Calculated properties

| Crystal | Case | Method | Remark | Adsorption energy penalty vs. the clean surface (positive = weaker binding) [eV] |
|---|---|---|---|---|
| adsorbed I atom on Rh(111) in the presence of preadsorbed ethylcyclopentadienyl (1.9 nm⁻²) | slab cell with a surface area of 1.57 nm² | r2SCAN+rVV10//rev-vdW-DF2 | the same calculation in rev-vdW-DF2 missed its lab check on clean surfaces; the slab's lower magnetic state isn't used; the clean surface's cell may differ in width | 0.13 |